{"compound": "SrPb4Bi5Cu5O10Se5", "space_group": "P4/n", "system": "(001) surface", "method": "r²SCAN+rVV10", "surface energy [J/m2]": 0.24}
{"compound": "TaMo3Si8", "space_group": "P4/mmm, no. 123", "method": "r2SCAN", "formation energy [eV/atom]": -0.43}
{"compound": "Rb2PdH4(1 0 1) surface", "space_group": "P4_2/mnm, no. 136", "method": "r2SCAN", "surface energy [J/m2]": 0.15}
{"compound": "trigonal Y2O2S", "method": "r2SCAN", "hole mass in the lightest direction [mₑ]": 0.81, "hole mass in the heaviest direction [mₑ]": 6.62, "density-of-states mass of the holes [mₑ]": 3.11, "holes' distance to the next band at their edge [eV]": 0.00, "holes' least distance to the next band, among the states near their edge [eV]": 0.00, "distance from the holes' edge to the other spin's [eV]": 0.00}
{"compound": "K4Ba5Pt4Zn4C12", "space_group": "P-3m1", "system": "no spin", "method": "r²SCAN+rVV10", "density [g/cm³]": 5.05, "cohesive energy [eV/atom]": 5.12, "states at Fermi level [per eV per atom]": 0.294}
{"compound": "Ag16Cd7Mn2Sn7Te24S6I2", "space_group": "Cm", "method": "r²SCAN+rVV10", "calculated band gap [eV]": 0.26}
{"compound": "Mg2FeTi3N6", "space_group": "P2_1/m, no. 11", "method": "r2SCAN", "shear modulus [GPa]": 159, "Young's modulus [GPa]": 386}
{"compound": "Cs2CrO4", "space_group": "Pnma, no. 62", "method": "r²SCANh", "calculated least direct gap [eV]": 4.44, "calculated band gap with spin-orbit coupling [eV]": 4.42, "density [g/cm³]": 4.27, "measured": "density = 4.237 g/cm³ (orthorhombic, 298 K)"}